According to r2SCAN, an O atom (bonded to 1 In and 2 Zn; to 1 In, 1 Ga and 1 Zn without the defect; 2.51 Å from the defect) at an O vacancy (charge +2; the missing O was bonded to 1 In and 3 Zn; nearest metals In at 2.2 Å, Zn at 2.3 Å, Zn at 2.4 Å, Zn at 2.5 Å and Ga at 3.6 Å) in low-density amorphous InGaZnO4 (5.24 g/cm³) (remark: not checked against measurements; a learned potential made the glass; includes a lasting rearrangement of the glass; without the cell's charged background, about 0.2 eV higher per unit of positive charge; with the core hole its sign may differ) has an initial-state O 1s core-level binding energy shift relative to the O average in the defect-free film of -0.16 eV and a defect-induced initial-state shift in the O 1s binding energy of the same atom of 0.39 eV.